First-principles data

Q: What does HSE06 give for interstitial N in a TiN(001)/m-HfO2(010)/TiN(001) stack with an excess of 3.7 O per nm² (1.7 Å from the outermost atomic plane of the electrode at interface 1, 9.4×10¹³ cm⁻²) (remark: one site in one model; not checked against measurements)?
A: The formation energy at the electrode's Fermi level (against N2 molecules) is 1.41 eV.